Computed values

A Li-for-Zn substitution complexed with a Hf-for-In substitution in monoclinic indium gallium zinc oxide (P2/m) (ordered cation arrangement, most stable geometry at each charge q) was studied in HSEsol (remark: the supercell may bias an open shell's anisotropy; not checked against measurements), where its gradient of formation energy against tensile biaxial strain, (001) plane, charge +1, p-type limit (EF at VBM) equals 29 meV/% and its strain sensitivity of the charged-state formation energy at the VBM, q = +1, uniaxial tensile stress along [100], signed per unit tensile strain equals -7 meV/%.

Within r2SCAN+rVV10, the reaction H* + H* → H2(g) (recombinative desorption) at the two atoms of one dimer (Si-H and Si-H) on otherwise clean Si(001)-2×1 with one C atom at the nearest like top-layer site not bonded to the site (surface cell area 2.36 nm²) (remark: this method missed its lab check on barriers) is found to have an Ea of 2.47 eV and a barrier for the back reaction of the adsorbed products of 0.39 eV.

Within LDA on r2SCAN+rVV10 geometries, a T-phase (P42/nmc) Hf₀.₅Zr₀.₅O₂ (110) film with 5 layers of metal ions and vacuum on both sides (indices based on a 3.6 × 3.6 × 5.2 Å unit cell, layered Hf/Zr ordering, bare surfaces) (remark: not checked against measurements) is found to have an energy of the uncleaved crystal above the bulk monoclinic phase (space group P21/c) of 84.7 meV per cation.

substitutional Zn at a lattice site 0.7 Å below the stepped Mo(321) surface was studied in BEEF-vdW on rescaled rev-vdW-DF2 geometries (remark: the same calculation in rev-vdW-DF2 missed its lab check on pure metals), where its E_sub (Zn replacing Mo, solid Zn and Mo as references) equals -0.49 eV and its E_segr from a like site at 4.0 Å depth to this site (negative if exothermic) equals -1.04 eV.

The etch step (*N)2(*NH)Si(NH2) + H2O(g) → (*N)2Si(NH2)(OH) + *NH2 (H2O breaking the Si-N back bond (to *NH)) on amorphous Si3N4 with 4.3 NH2 and 4.3 NH per nm² (at the Si that starts bonded to N at 1.71, N at 1.71, N at 1.81 and N at 1.85 Å, whose 1.71 Å bond breaks, 1.16 nm² cell) was studied in RPBE//r2SCAN+rVV10 (remark: not checked against measurements; one patch of a glass that a learned potential made; one site of one small amorphous model; the surface is metastable, as it has a lower form), where its E_ads of the reactant (negative if bound) equals -0.23 eV and its net energy change from non-interacting reactants to product at the preferred site among those tested equals 2.40 eV.

Interstitial O complexed with a C-for-Al substitution in alpha-aluminum(III) oxide (R-3c) (charge +2, spin 1/2, about C1 symmetry, nucleus: Al with 6 O at 1.79 to 2.10 Å, 1.93 Å from the atom with the most spin) was studied in DD-PBE0 on HSE06 geometries, where its quadrupole coupling constant CQ(²⁷Al) equals 3.10 MHz and its N↑ − N↓ in the atom's Voronoi cell equals -0.006 electrons.

Within scalar-relativistic r2SCAN, an isolated pair of neutral Rb and Pd atoms (lowest electronic state found, positive if the Pd end is positive) is found to have an electric dipole moment at an internuclear distance of 0.7 Å of -2.96 D, an electric dipole moment at an internuclear distance of 0.8 Å of -2.07 D, an electric dipole moment at an internuclear distance of 0.9 Å of -1.84 D, an electric dipole moment at an internuclear distance of 1 Å of -2.13 D, an electric dipole moment at an internuclear distance of 1.1 Å of -2.44 D and an electric dipole moment at an internuclear distance of 1.2 Å of -2.84 D.

Within RPBE//r2SCAN+rVV10, the reaction Al(Me2amd)3* → Al vacancy + Al(Me2amd)3(g) (Me2amd = N,N'-dimethylacetamidinate) at a top Al atom (originally bonded to 5 F) on amorphous AlF3 (1.39 nm² cell) (remark: not checked against measurements; a state may be metastable; one site of one small amorphous model) is found to have a ΔE_des of the etch product of 0.54 eV.

Tricarbonyl(trimethylenemethane)ruthenium adsorbed on a full inhibitor layer of butanal (bound by butanal → C4H7O* + ½ H2; 3.8 per nm²) on clean (0001) facet of Ru (1.57 nm² surface unit cell) was studied in r2SCAN+rVV10, where its d_min(C_molecule–H_inhibitor) equals 2.59 Å, its Ru height of the precursor above the pristine layer's top heavy atom equals 2.3 Å and its Q_Bader(adsorbate) equals 0.00 e.

gaseous MgH(OMe) (name: hydrido(methoxo)magnesium) was studied in ωB97X-D3(BJ), where its Mg–H interatomic distance (central atom to ligand) equals 1.689 Å, its d(Mg–O) equals 1.767 Å and its H–Mg–O interatomic angle equals 180 °.

paired Sc_Hf and V_O at the 180° DW on (010) in o-Hf₀.₅Zr₀.₅O₂ (Pca2_1) (X2^- mode changes sign across the DW, polar layers unshifted (locally Pbca), [001] layered cation ordering, q = +1, pair at (0, 0, 0) and (0.25, -0.25, 0.25) in the nonpolar reference cell, O_3c site, 1 pair/53 Å² of DW, DW motion by O shifts across the cation plane) was studied in LDA on r2SCAN+rVV10 geometries (remark: not checked against measurements), where its domain-wall motion barrier without the defect, for the same wall area equals 0.766 eV.

Within GGA-PBEsol, vacancies created by randomly removing Si atoms in cubic nickel disilicide (Fm-3m) (12.1 defects per 100 lattice sites, i.e. 18% of the Si sublattice) (remark: not fully relaxed) is found to have a typical Ni–Ni nearest-neighbor distance of 3.45 Å, a typical interatomic distance from nickel to the closest silicon atom of 2.26 Å and a typical Si–Si nearest-neighbor distance of 2.57 Å.